Calculations on the dissociation of adsorbed PO into adsorbed O and adsorbed P on the Si-terminated (111) surface of C54 TiSi2 with RPBE//rev-vdW-DF2 (remark: not checked against measurements) yield a ΔE_rxn (species adsorbed separately) of -0.93 eV. Calculations on H2O2 + Si(OH)3(N(SiH3)2) → Si(OH)3(OOH) + SiH3(NHSiH3) (in water) (undissociated molecules at 1 mol/L in pure water, no explicit solvent) with PBE0-D3(BJ)/SMD//B3LYP-D4 (remark: checked against only a few measurements) yield a reaction free energy at 25 °C of -12.1 kJ/mol. With HSE06, we obtain for Ni on Al's site in alpha-Al2O3 (R-3c) (in its lowest form at each charge) (remark: not checked against measurements) a charge-state -1 relaxation volume, Fermi level pinned to the valence band edge of 4.7 Å^3 and a relaxation volume for q = -1, EF at the CBM of -3.5 Å^3. Calculations on an In dangling-bond defect (two In–P back bonds, one In–O) in the interfacial region of Al2O3 on In-terminated InP(001) (0.5 Å into the InP from interface 1, the upper cation-terminated (001) face of InP against Al2O3, total charge 0, reaction: In• + H2 → In-H + H) with r2SCAN (remark: one path at one site in one model; the released atom ends up bonded, not free; not checked against measurements) yield an energy of the reaction-path starting point relative to the neutral dangling bond and H2 at infinite separation of -0.01 eV, an energy at the top of the minimum-energy path relative to the unreacted neutral dangling bond and isolated H2 of 1.16 eV and a reaction energy referenced to isolated reactants, with the products fully separated of 1.87 eV. Calculations on an In atom (neighbours O at 2.07, 2.14, 2.15 and 2.22 Å; nearest metal Ga at 3.05 Å; 2.13 Å from the defect) with the most spin in its sphere at an O vacancy (charge +1; the missing O was bonded to 4 In; nearest metals In at 2.1 Å, In at 2.2 Å, In at 2.4 Å, In at 2.5 Å and Ga at 3.4 Å) in amorphous InGaO_x (In/Ga = 2/1) with HSE06 on r²SCAN geometries (remark: not checked against measurements; a learned potential made the glass; it may ionize in a larger cell; this method's Ga and In couplings were 30 to 70% too small in two measured radicals; the isotropic part lacks core polarization; this form is never the stable one in HSE06) yield an isotropic hyperfine parameter a for In-115 of 1592 MHz, a ¹¹⁵In hyperfine interaction along the principal axis of weakest coupling of 1552 MHz, a principal ¹¹⁵In hyperfine coupling constant of intermediate magnitude of 1557 MHz and a principal value of A(¹¹⁵In) with the largest magnitude of 1668 MHz. Calculations on an In atom (bonded to 5 O; 3.79 Å from the defect) at interstitial H (charge -1; as a hydroxyl; nearest metals In at 2.6 Å, In at 2.6 Å, Ga at 2.7 Å, Ga at 2.8 Å and In at 2.8 Å) in a-InGaZnO4 (low density, 5.24 g/cc) with LAK on r²SCAN geometries (remark: such values missed their lab check, which had only other elements; a learned potential made the glass; metals trap two of the electrons, and in HSE06 such forms are almost never as stable as charge +1) yield a nuclear quadrupole interaction constant C_Q(¹¹⁵In) of 218 MHz. With scalar-relativistic r²SCAN, we obtain for the isolated neutral Mo–Au diatomic system (lowest electronic state found, the interaction energy over the bare nuclei's repulsion) (remark: not checked against measurements) a Coulomb screening function at an internuclear distance of 1.4 Å of 0.00123, a Coulomb screening function at an internuclear distance of 1.5 Å of 0.000849, a Coulomb screening function at an internuclear distance of 1.6 Å of 0.000563, a Coulomb screening function at an internuclear distance of 1.8 Å of 0.000208, a Coulomb screening function at an internuclear distance of 2 Å of 2.42e-05 and a Coulomb screening function at an internuclear distance of 2.2 Å of -6.76e-05. With RPBE//r²SCAN+rVV10, we obtain for the removal of one surface atom as Ru(g) on O/Ru(0001) with 4.0 O atoms nm⁻² adsorbed on the originally clean surface (0.76 nm² cell) (remark: not checked against measurements; an upper bound) a minimum removal energy over the sites sampled, any ligands coming from the surface of 7.64 eV. Calculations on the unimolecular decomposition of NH2Br(g) to NHBr(g) and H(g) with B2GP-PLYP-D3(BJ)//ωB97X-D3(BJ) (remark: not checked against measurements) yield a BDE at 0 K of 3.89 eV. Calculations on trimethoxy(propyl)silane adsorbed on a-MoO3 surface (4.1 OH nm⁻²) representing the native oxide of molybdenum (1.46 nm² cell, gas at 10 Pa) with transition-state theory on r²SCAN+rVV10 (remark: not checked against measurements; one patch of a glass that a learned potential made) yield a log10(equilibrium coverage) of the molecularly adsorbed species at 250 °C, as a fraction of sites and with reactions neglected of -5.7. Calculations on the isolated neutral S–In diatomic system (lowest electronic state found, head-on collision, by centre-of-mass energy) with scalar-relativistic r²SCAN (remark: not checked against measurements) yield a turning-point distance for a collision energy of 1000 eV of 0.567 Å and a turning-point distance for a collision energy of 3000 eV of 0.3841 Å. With HSE06 (partly with r²SCAN force constants) + T-matrix and Boltzmann transport, we obtain for K on Al's site in wurtzite AlN (P63mc) (charge -2, no free-carrier scattering, 1e20 defects/cm³) (remark: the same calculation in r2SCAN missed its lab check on dopants that give free carriers; the defect's scattering is probably a little low) a 300 K lattice thermal conductivity k⊥c of 123 W/(m K) and a κph(300 K) along c of 123 W/(m K).